Calculated properties

Task: estimate the r2SCAN+rVV10 result for antipolar orthorhombic HfO2 (space group Pbca) in which aluminum and silicon substitute for 12.5% and 6.25% of the cations, respectively, and 3.12% of the oxygen sites are left empty to compensate (zero external stress, random alloy modelled by one Hf26Al4Si2O62 SQS).
Answer: effective coordination number of Al 5.4, mean bond length of Al 1.931 Å, effective coordination number of Hf 6.5, mean bond length of Hf 2.118 Å, effective coordination number of Si 4.3 and mean bond length of Si 1.687 Å

Q: What does transition-state theory on HSE06-D3(BJ)//r2SCAN+rVV10 give for the reaction O-SnMe(NMe2)2* + O3 → O-Sn(NMe2)2(OOOMe)* (oxidant's insertion; following O-H* + SnMe(NMe2)3 → O-SnMe(NMe2)2* + HNMe2; the grafted Sn is bonded to one O of the surface) on hydroxylated α-cristobalite SiO2(101) with 4.9 single silanols per nm² (in-plane supercell area 1.63 nm²) (remark: not checked against measurements; a spin crossing wasn't calculated; a structure isn't fully relaxed; its electronic state is in doubt; one determinant describes ozone poorly)?
A: The log10 of the rate of crossing the barrier in s⁻¹ (from the gas at 1 Torr, per free site, 100 °C) is -4.9, the log10 of the rate of crossing the barrier in s⁻¹ (from the gas at 1 Torr, per free site, 200 °C) is -3.5, the log10 of the rate of crossing the barrier in s⁻¹ (from the gas at 1 Torr, per free site, 300 °C) is -2.6 and the log10 of the rate of crossing the barrier in s⁻¹ (from the gas at 1 Torr, per free site, 400 °C) is -1.9.